CaMgLaAg (F-43m) / N12-SX / electronic DOS in a window of about ±0.2 eV centered on the Fermi energy: 0.657 states/eV per atom / mean carrier speed at the Fermi energy: 4.257 10⁵ m/s
Nb2SiSb3 (P-4m2) / HISS+SOC / electronic DOS in a window of about ±0.2 eV centered on the Fermi energy: 0.223 states/eV per atom